MoV$_2$TiO$_6$ in R3, no. 146, Sc$_{Ti}$ defect, 1 of 4 replaced; r2SCAN (remark: doubtful); unit-cell edge length a 5.059 Å; lattice parameter c 14.31 Å; mean distance between the dopant and its 6 nearest neighbours 2.095 Å; per-atom volume change ΔV/V$_0$ 0.901 %
Cu$_3$SbSe$_4$ in I$\bar{4}$2m, no. 121, As$_{Cu}$ defect (site 1 of 2), 1 of 12 replaced; r2SCAN; unit-cell edge length a 5.718 Å; lattice parameter c 11.44 Å; mean distance between the dopant and its 4 nearest neighbours 2.622 Å; per-atom volume change ΔV/V$_0$ 3.211 %
HfZrAg in I4mm, (110) surface, 9.0 Å film; r2SCAN; specific surface energy 1.94 J m⁻²
TaHfVC$_3$(110) surface in I4mm, no. 107, slab thickness = 6.6 Å; r2SCAN+D3(BJ); work function 3.40 eV
SnNb$_6$S$_8$ in P$\bar{3}$, no. 147, Se$_{S}$ defect (4-fold site), 1 of 24 replaced; r2SCAN; ΔE$_{sub}$ 0.48 eV
Al3NP2 in Imm2, Ge substituting for N, 1 in 9; optB86b-vdW (remark: doubtful); total magnetization of the cell 0.001 μB; highest spin moment of any atom 0.000 μB
HgAgLiBr$_4$ in I$\bar{4}$, no. 82; PBEsol; ΔH$_f$ -0.83 eV atom⁻¹
NiIrY$_2$ in Fm$\bar{3}$m, no. 225; HSE06 (remark: doubtful: it includes the strain energy of another functional's geometry); ΔH$_f$ -0.69 eV atom⁻¹
Bi$_2$OS$_2$ in P4/nmm, no. 129; r2SCAN+D4; median photon energy of the optical transitions 3.335 eV
TaCo5Cu2 in I4/mmm; r2SCAN; total magnetic moment per atom 0.78 μB per atom
CoFeMn$_2$(100) surface in I4/mmm, no. 139, slab thickness = 3.4 Å; PBEsol; work function 4.25 eV
NiIr$_2$Ru$_3$(11$\bar{2}$0) surface in P3m1, no. 156, slab thickness = 6.7 Å; r2SCAN+rVV10; work function 4.71 eV